Computed values

crystal & symmetry & case & functional & remark & result \\
\hline
the aqueous oxidation of the Si-P bond of SiH2(OH)-PH2 (a cluster model of phosphorus-doped silicon) by ClO⁻ & - & 3 further explicit waters, etchant at 1 mol/L, multistep oxidation & ωB97M-V/SMD//B3LYP-D4 & this method missed its lab check; only the oxidant's O transfer was searched, and its Cl transfer may be much faster & ΔG‡ component at 25 °C from the electronic energy in vacuum -80.6 kJ mol⁻¹; continuum solvation term of the activation Gibbs energy ΔG‡ at 25 °C 62.2 kJ mol⁻¹; ZPE part of the Gibbs barrier (25 °C) 11.9 kJ mol⁻¹; ΔH$_{therm}$ contribution to ΔG‡(25 °C) -2.9 kJ mol⁻¹; entropy correction (-TΔS) to the Gibbs activation energy at 25 °C 57.3 kJ mol⁻¹ \\
InGaZnO$_{4}$ (IGZO) & P2/m & substitutional N on the O site complexed with substitutional Sn on the Ga site (N$_{O}$–Sn$_{Ga}$), cation-ordered model, O sublattice site surrounded by 2 Ga + 2 Zn at 2.03 Å on average, spin moment 1 μB at charge +1 and 0 μB at charge 0, higher-energy local minimum at charge 0 & DD-r2SCAN & - & generalized coordinate change ΔQ, charge states +1/0 3.52 amu^½ Å; ΔR$_{max}$ between charge states +1 and 0 0.25 Å \\
reaction Sc(MeCp)3* → Sc(cyclo[C(CH2)CHCHCHCH])(MeCp)2* + H* on Al/Sc-terminated Al3Sc(111) precovered with 3.4 C2H5 per nm² & - & surface cell area 2.03 nm² & harmonic transition-state theory on rev-vdW-DF2 & this method missed its lab check on clean surfaces' barriers; the surface itself rearranges; the layer rearranges into a higher form than its reference, and a lower one may exist; any barrier to entering the layer is left out; may be too fast, as any rise to the separated fragments isn't counted & log10 of the reactive uptake coefficient at 300 °C, excluding site blocking by the layer -8.3 \\
the gas-phase ligand exchange IrCl(CO)3 + Al(N(CH3)2)3 → Ir(N(CH3)2)(CO)3 + Al(N(CH3)2)2Cl & - & - & ωB97X-D3(BJ) & - & length of the newly formed Ir–N bond in the first product 1.98 Å; MBO of the newly formed Ir–N bond in product 1 0.78; partial atomic charge (Hirshfeld) on Ir in product 1 0.05 e; d(Al–Cl) of the new bond in the second product 2.10 Å; Al–Cl Mayer bond order in the second product (new bond) 1.13; q(Al) (Hirshfeld, second product) 0.57 e \\
diffusion of the interstitial F along the Σ9 (221)[1-10] symmetric tilt grain boundary in CsCl-type RuAl & - & - & DFT (PBEsol) & not checked against measurements & energy barrier to migration along [1$\bar{1}$0] 2.21 eV; energy barrier to migration along [11$\bar{4}$] 2.21 eV; lowest-direction migration energy relative to bulk 2.09 eV; migration barrier in the easiest direction minus the bulk's, plus the segregation energy -0.51 eV \\
single W adatom on Ru-substituted Mo(110) (Ru in 1/4 of the top layer) & - & - & transition-state theory on RPBE with r2SCAN+rVV10's prefactor & not checked against measurements; the added element's arrangement is assumed & hopping rate per path in the easiest direction at 25 °C 1.1e-06 s⁻¹; hopping rate per path in the easiest direction at 100 °C 0.0053 s⁻¹; hopping rate per path in the easiest direction at 250 °C 81 s⁻¹; hopping rate per path in the easiest direction at 400 °C 17000 s⁻¹ \\
bare α-Al2O3(0001) & - & N atom (in NH2; bonded to 2 H, and to Al of the surface) of the adsorbed product of the step NH3 → NH2* + H* (NH3 dissociates at a bond to H), coverage 0.73 per nm² & r2SCAN on r2SCAN+rVV10 geometries & the product may have lower forms & Bader atomic charge q(N) in the electronic ground state -1.58 e; Bader charge of N with the core hole (hole charge included) -1.35 e; gain in QTAIM electron population of the adsorbate due to the core hole (exaggerates the charge transfer) 0.14 \\
bare Cu(110) & - & etch step CHF3(g) → CHF2 (on 2 Cu) + F (on 2 Cu) (CHF3 breaking its C-F bond), 1.08 nm² cell & RPBE//r2SCAN+rVV10 & not checked against measurements & ΔE‡ relative to the adsorbed state 1.49 eV; transition-state energy relative to the separated reactants 1.72 eV; E$_{a}$,rev 1.36 eV; overall barrier (largest rise from any state to a later one) 1.72 eV \\
added Sr atom in a-Si$_{2}$N$_{2}$O & - & net charge +2, Fermi energy at midgap, cell average over ground-state sites & r2SCAN+rVV10 on r2SCAN geometries & not checked against measurements; a learned potential made the glass; the guest binds to a flaw of the glass in some cells & incorporation energy with respect to bulk Sr -1.97 eV; solution energy relative to an isolated Sr atom -3.95 eV \\
bare In$_{0.5}$Ga$_{0.5}$As(110) surface & - & Cl atom (bonded to In of the surface) of reacted Cl2 (split into Cl (on In) and Cl (on As)), coverage 0.69 × 10¹⁴ cm⁻² & PBEsol ΔSCF on r2SCAN+rVV10 geometries & not checked against measurements; the alloy is an ordered stand-in; other products may be lower & Cl 2p3/2 binding energy shift relative to Cl bonded to Cl in gas-phase Cl$_{2}$ -5.39 eV \\
cyclo[C(CH$_{2}$O)CHCHCHCH](ads) + O(ads) → cyclo[C(CHO)CHCHCHCH](ads) + OH(ads) on Pt(111) & - & - & harmonic transition-state theory on optB88-vdW//rev-vdW-DF2 & the same calculation in rev-vdW-DF2 missed its lab check on barriers & log10 of the site-normalized forward rate constant in s⁻¹ at unit coverages, 200 °C 1.7; log10 of the site-normalized forward rate constant in s⁻¹ at unit coverages, 300 °C 3.7; log10 of the site-normalized forward rate constant in s⁻¹ at unit coverages, 400 °C 5.1; common logarithm of the rate constant of the back reaction in s⁻¹ per site, at 300 °C and unit coverages -0.7 \\
In-Ga-Zn oxide (amorphous, 1:2:1 metal atomic ratio) & - & H atom (neighbours Ga at 1.62 Å (which has 4 O), Zn at 2.05 Å (4 O); nearest O at 2.63 and 2.72 Å) at an O vacancy holding two H (charge 0; as two H on metals; the missing O was bonded to 2 Ga and 1 Zn; nearest metals Ga at 1.7 Å, Zn at 2.6 Å, Ga at 2.6 Å, Ga at 3.1 Å and Ga at 3.1 Å) & LAK on r2SCAN geometries & such values missed their lab check, which had only other elements; a learned potential made the glass; includes a lasting rearrangement of the glass & ²H quadrupolar coupling constant (C_Q) 0.059 MHz; η (EFG) 0.28 \\
a-In-Ga-O (cation ratio In:Ga = 1:2) & - & In atom (bonded to 5 O at 2.07 to 2.21 Å), non-defective cell, melt-quench realization 8 & r2SCAN with semicore states & such values missed their lab check, which had only other elements; a learned potential made the glass; the sign means little, as η is near 1 & quadrupole coupling constant C_Q of ¹¹⁵In -201 MHz \\
hydroxylated β-Ga$_{2}$O$_{3}$(010) surface with 5.8 terminal and 5.8 bridging OH groups per nm² & - & Ti atom (in Cl3Ti; bonded to 3 Cl, and to 3 O of the surface) of the adsorbed product of the step O-H* + TiCl4 → O-TiCl3* + HCl, coverage 0.73 × 10¹⁴ cm⁻² & PBEsol ΔSCF on r2SCAN+rVV10 geometries & its lab check passed, but had no case like this; its calibration, in a metal, may not carry over; the product may have lower forms; less sure, as electrons probably drifted into a level that the hole pulls down; less sure for a transition metal in a compound & Ti 2p3/2 core-level binding energy (CLBE, from the surface's pre-adsorption vacuum level, aligned to one measured peak) 462.87 eV \\
W$_{2}$N (ditungsten nitride) & I4$_{1}$/amd & freestanding 0.75 nm (101) film, 12 atomic layers thick, W termination on both surfaces, each cut 0.94 Å above the underlying N/W plane & PBEsol on rescaled r2SCAN geometries & functionals differ widely on its moments & largest local magnetic moment on any atom 0.00 Bohr magnetons \\
interstitial H in amorphous In-Sn-Zn oxide (In:Sn:Zn = 1:1:1) & - & 150-atom sample no. 2 & HISS + transition-state theory with r2SCAN prefactors & a learned potential made the glass; the activation energy is too high, to judge by measurements on In-Ga-Zn oxides & log10 D (cm²/s) at 100 °C, q = +1 -24.3; log10 D (cm²/s) at 200 °C, q = +1 -19.3; log10 D (cm²/s) at 300 °C, q = +1 -16.0; log10 D (cm²/s) at 400 °C, q = +1 -13.7 \\
rupture of the B–O bond of B(OH)$_{2}$-OSi(OH)$_{3}$ (a molecular model of borosilicate glass) by the HF$_{2}$⁻ anion in water & - & associative pathway, 4 additional explicit waters, etchant concentration 1 mol/L & PBE0-D3(BJ)/SMD//B3LYP-D4 & this method missed its lab check; the change with temperature is unreliable & common logarithm of the transition-state theory (TST) rate per bond per second in 1 molar etchant at 80 °C 6.0 \\
gas-phase silylation Cu(hfac)(cod) + SiH4 → Cu(SiH3)(cod) + Hhfac & - & Hhfac: hexafluoroacetylacetone (enol), cod: 1,5-cyclooctadiene, hfac: hexafluoroacetylacetonate & transition-state theory with Eckart tunneling on PW6B95-D3(BJ)//ωB97X-D3(BJ) & not checked against measurements & decadic logarithm of the reaction rate constant in cm³ per molecule per second at 100 °C in the high-pressure limit -30.5; decadic logarithm of the reaction rate constant in cm³ per molecule per second at 200 °C in the high-pressure limit -26.9; decadic logarithm of the reaction rate constant in cm³ per molecule per second at 300 °C in the high-pressure limit -24.5; decadic logarithm of the reaction rate constant in cm³ per molecule per second at 400 °C in the high-pressure limit -22.7 \\
baddeleyite-type hafnium oxide & - & substitutional Si on the Hf site complexed with Cu at an interstitial site (Si$_{Hf}$–Cu$_{i}$), charge +2, spin 1/2, about C1 symmetry, nucleus: O with 1 Cu at 1.95 Å and 3 Hf at 2.13 to 2.27 Å, 1.95 Å from the atom with the most spin & DD-PBE0 on HSE06 geometries & - & Fermi contact hyperfine coupling a$_{iso}$ of ¹⁷O -35.0 MHz; ¹⁷O anisotropic hfi parameter (A∥ − a)/2 -14.8 MHz; nuclear quadrupole coupling constant of ¹⁷O -3.32 MHz; Voronoi spin population of the atom 0.081 electrons \\
4H-silicon carbide & - & substitutional As on the Si site complexed with substitutional Cl on the C site (As$_{Si}$–Cl$_{C}$), 4H polytype, charge 0, on the Si site with 4 C at 1.89 to 1.90 Å and the C site with 4 Si at 1.88 to 1.90 Å, atom: Si with 3 C at 1.85 Å and 3 Si at 2.48 to 2.50 Å, 2.6 Å from the defect & PBEsol ΔSCF on r2SCAN geometries & such values missed their lab check; the frozen core may make Si's shifts 10 to 20% too large & Si 2p binding energy shift with respect to the corresponding site in the pristine bulk -0.94 eV; Si 2p XPS chemical shift vs. the mean of all silicon sites in the defect-free crystal -0.96 eV \\
amorphous Ga-Zn oxide (Ga:Zn = 1:1) & - & Zn atom (bonded to 4 O; 3.60 Å from the defect) at interstitial H (charge +1; as a hydroxyl; nearest metals Ga at 2.4 Å, Zn at 2.6 Å, Ga at 2.7 Å, Zn at 2.9 Å and Ga at 3.1 Å) & r2SCAN meta-GGA & not checked against measurements; a learned potential made the glass; without the cell's charged background, about 0.2 eV higher per unit of positive charge; with the core hole its sign may differ & initial-state chemical shift of the Zn 1s binding energy from its mean in the defect-free film 0.06 eV; initial-state Zn 1s core-level binding energy shift relative to the same atom in the defect-free structure -0.11 eV \\
product complex of the gas-phase protolysis Sc(Me-amd)3 + HCl → Sc(Me-amd)2Cl + HMe-amd & - & singlet; HMe-amd: N,N'-dimethylacetamidine, Me-amd: N,N'-dimethylacetamidinate & ωB97X-D3(BJ) & - & Sc-N internuclear distance for the bond broken in going from reactants to products 2.27 Å; Mayer bond order for the scandium–nitrogen bond that undergoes cleavage in the reaction 0.37; H-Cl internuclear distance for the bond broken in going from reactants to products 2.18 Å; Mayer bond order for the hydrogen–chlorine bond that undergoes cleavage in the reaction 0.15; Sc-Cl internuclear distance for the bond formed in going from reactants to products 2.46 Å; Sc–Cl Mayer BO (bond made in the reaction) 0.79 \\
selenium vacancy with an added chlorine atom near the interface of amorphous HfO$_{2}$ on monolayer WSe$_{2}$ & - & d = 1.6 Å from interface 1 into ML WSe$_{2}$ & HSE06+D3(BJ) & one site in one model; a metastable level; this method missed its lab check & (+1/0) charge transition level above the VBM of monolayer WSe$_{2}$ 1.24 eV \\
(OH + H)/Si$_{0.5}$Ge$_{0.5}$(100) (one Si–OH and one Ge–H per dimer, alternate sides of the row) & - & etch step (*Ge)2(*GeH)Si(OH) + HF(g) + H2O(g) → (*Ge)(*GeH)SiF(OH) + *GeH + H2O(g) (HF breaking the Si-Ge back bond, with H2O as the proton's relay), central Si with r(Si–O) = 1.66 Å and r(Si–Ge) = 2.39, 2.39, 2.46 Å before reaction, scissile bond 2.39 Å, A$_{cell}$ = 1.22 nm² & transition-state theory on RPBE//r2SCAN+rVV10 & r2SCAN+rVV10 missed its lab check on barriers; a lower path may exist; one random arrangement of the alloy & base-10 logarithm of the first-order rate constant in s⁻¹ for reaction of the adsorbed reactant at 25 °C -16.1; base-10 logarithm of the first-order rate constant in s⁻¹ for reaction of the adsorbed reactant at 250 °C -4.0; base-10 logarithm of the first-order rate constant in s⁻¹ for reaction of the adsorbed reactant at 600 °C 2.6 \\